Computed values

## Co₃GeNi₃Si₅ (space group Pmm2, No. 25), (001) biaxial strain, ε = -1%
DFT-PBEsol results
volume per atom: 11 Å³/atom